First-principles data

When Bi substituting for Te in vacancy-ordered double perovskite Cs2TeCl6 (Fm-3m) (1 in 4) is calculated with r²SCAN, the energy of substitution is -0.63 eV.